{"compound": "CsMg4SbP2", "space_group": "P4/mmm", "method": "HSE06", "theoretical bandgap energy [eV]": 1.62}
{"compound": "YZnInSe3", "space_group": "Cmcm", "method": "HSE06", "theoretical bandgap energy [eV]": 2.18}